First-principles data

Crystal & Space group & Case & Functional & Mean atomic volume [Å³ per atom] \\
\hline
Ti3In & I4/mmm & -1% uniaxial strain along [001] & LDA & 16.7 \\
Rb4HClBr2 & P2/m & - & r²SCAN+D4 & 36.6 \\
ordered Si0.5Sn0.5 & P63mc & - & r²SCAN & 27.2 \\
Sn2Si2CGe3 & Amm2 & at 6 GPa & HSE & 20.1 \\
Zr4AsP3Te2Se2 & P1 & - & HSE & 20.4 \\
PdNiCuSi & I-4m2 & - & r²SCAN & 12.0 \\
ordered Si0.5Ge0.5S2 & I41/a & - & rVV10 & 22.0 \\
ordered Sr0.5Ca0.5I0.25Br1.75 & Cm & - & r²SCAN+D3(BJ) & 36.1 \\
Hf2CSi & Pmn21 & - & MS1 & 15.8 \\
SrPdP & P-6m2 & - & r²SCAN & 22.0 \\
MgCdZn2Te2S2 & P2 & - & r²SCAN+D3(BJ) & 25.8 \\
Y4Si3Ge & Cm & - & r²SCAN & 22.0 \\